According to rev-vdW-DF2, N(CH3)2 adsorbed on Si-terminated Mo3Si(110) precovered with 8.9 C per nm² (1.35 nm² cell) (remark: the surface itself rearranges; may include a further rebuilding of the surface) has a shortest bond from adsorbate N to surface Si of 1.72 Å, a longest C-H bond length within the adsorbate of 1.11 Å and a longest C-N bond length within the adsorbate of 1.46 Å.